First-principles data

HfSnTe4 (Imma), Cl substituting for Te (next to 2 Hf and 1 Sn), 6.25% Cl / PBEsol (remark: doubtful: the k-mesh, or the interpolation on it, may be too coarse) / density of states within about 0.4 eV of the Fermi level 0.407 states/eV per atom
TiTaCo₆ intermetallic (P4/mmm), neutral hydrogen interstitial, supercell of 32 atoms / LDA / density of states within about 0.4 eV of the Fermi level 1.096 states/eV per atom
B2CTe, Sb substituting for Te in a sheet, 11.1% Sb / PBEsol (remark: doubtful) / density of states within about 0.4 eV of the Fermi level 0.221 states/eV per atom
MoNiSi (F-43m) / PBEsol / density of states within about 0.4 eV of the Fermi level 1.107 states/eV per atom / spin polarisation near the Fermi level 12.12 % / largest spin moment on one atom 0.898 μB
YPtCu₄ intermetallic (F4̄3m) / PBE+rVV10L / density of states within about 0.4 eV of the Fermi level 0.481 states/eV per atom
Cu3Au-type HfIr₃, hafnium-site manganese, 1-in-8 replacement / r²SCAN / density of states within about 0.4 eV of the Fermi level 0.654 states/eV per atom
β-MoB (Cmcm), neutral vacancy on the molybdenum sublattice, supercell of 28 atoms / r²SCAN / density of states within about 0.4 eV of the Fermi level 0.385 states/eV per atom
SnGeSi (P3m1) / LDA / density of states within about 0.4 eV of the Fermi level 0.081 states/eV per atom
strontium silver antimonide SrAg₄Sb₂ (R3̄m), silver-site cadmium (14-fold site), dopant: Cd, 25% / PBEsol+D3(BJ) / density of states within about 0.4 eV of the Fermi level 0.250 states/eV per atom
W5Ge4Si6 (P1) / PBE / density of states within about 0.4 eV of the Fermi level 0.185 states/eV per atom
VCrCSi (R3m) / optB88-vdW / density of states within about 0.4 eV of the Fermi level 0.949 states/eV per atom / spin polarisation near the Fermi level -4.97 % / largest spin moment on one atom 1.091 μB
Si2CGe (P63mc), Ga substituting for Si (3-fold site), 6.25% Ga / LDA / density of states within about 0.4 eV of the Fermi level 0.139 states/eV per atom
titanium vanadium aluminum carbide TiV₇Al₄C₄ (Pm), vanadium-site niobium (site 7 of 7), dopant: Nb, 7.14% / PBEsol / density of states within about 0.4 eV of the Fermi level 0.519 states/eV per atom
Zr₄CuHg intermetallic (P4/mmm) / PBEsol / density of states within about 0.4 eV of the Fermi level 0.833 states/eV per atom
ordered Sc₀.₅In₀.₅ZrN₂ (R3m), indium-site cadmium, 1-in-4 replacement / PBEsol / density of states within about 0.4 eV of the Fermi level 0.188 states/eV per atom
CoNiSi4 (R-3m), As substituting for Si (10-fold site), 1 in 16 / PBE / density of states within about 0.4 eV of the Fermi level 0.228 states/eV per atom
NbSi₂C₃ (P3m1), niobium-site yttrium, dopant: Y, 11.1% / PBEsol / density of states within about 0.4 eV of the Fermi level 0.309 states/eV per atom
ordered PtSSe₀.₅Te₀.₅ (P3m1), sulfur-site phosphorus (site 2 of 2), 1-in-8 replacement / PBE / density of states within about 0.4 eV of the Fermi level 0.250 states/eV per atom
LiAg₇ intermetallic (Fm3̄m), silver-site magnesium (next to 12 Ag), 1-in-28 replacement / PBEsol / density of states within about 0.4 eV of the Fermi level 0.280 states/eV per atom
Si₆C₅Ge (Cm), carbon-site sulfur (site 3 of 5), 1-in-15 replacement / LDA / density of states within about 0.4 eV of the Fermi level 0.144 states/eV per atom
rock salt VC (Fm3̄m), neutral hydrogen interstitial, supercell of 32 atoms / revTPSS / density of states within about 0.4 eV of the Fermi level 0.489 states/eV per atom
ordered Co₂As₀.₂₅P₀.₇₅ (Pm) / PBEsol (remark: doubtful) / density of states within about 0.4 eV of the Fermi level 0.940 states/eV per atom / spin polarisation near the Fermi level -10.80 %
MgLaGa intermetallic (P31m), neutral magnesium-on-lanthanum antisite defect, supercell of 27 atoms / PBEsol / density of states within about 0.4 eV of the Fermi level 0.510 states/eV per atom
AlInB₄N₃P₃ (Cm) / PBEsol / density of states within about 0.4 eV of the Fermi level 0.132 states/eV per atom